Calculated properties

r²SCAN+rVV10 run on trigonal Zr₃S₅Te [P3m1, #156] (remark: without LO-TO splitting) finished: highest optical phonon frequency at Γ = 341 cm⁻¹
HSE06 hybrid DFT run on cassiterite (tin dioxide), (110)-plane biaxial strain: +2.4% finished: calculated Eg = 2.28 eV [measured: unstrained SnO2 (tetragonal, P42/mnm): band gap 3.54 eV (300 K)]